Computed values

* BN (F-43m), C on B's site next to Mg on B's site, charge +1, spin 1/2, about Cs symmetry, nucleus: B with 4 N at 1.52 to 1.57 Å, 1.52 Å from the atom with the most spin: r²SCAN on HSE06 geometries (remark: in a test radical the isotropic part was over 25% off the all-electron value) ¹¹B Fermi contact term A_iso -15.4 MHz, axial part b of the boron-11 hyperfine tensor (where A∥ = a + 2b) 0.88 MHz